When the (010) surface of Cs₂PdSb₂ [Cmcm] (15.1 Å thick film) is calculated with DFT (PBEsol), the ionization potential is 2.5 eV.
When a chromium substitutional on silicon in chalcopyrite MgSiAs₂ [I4̄2d] (1 of 16 replaced) is calculated with WC, the net spin moment of the cell is 2 μB and the largest spin moment on one atom is 2.498 μB.
When AmCl3 [P63/m] is calculated with r2SCAN meta-GGA (remark: doubtful: it includes the strain energy of another functional's geometry), the formation energy is -2.3 eV/atom. Experiment gives it a formation enthalpy of -251.3 kcal/mol, or -2.724 eV/atom (298 K).
When a neutral missing aluminum atom in Cu₅AlP [P4/mmm] (28-atom supercell) is calculated with HSE12s, the density of states within about 0.4 eV of the Fermi level is 0.236 states/eV per atom.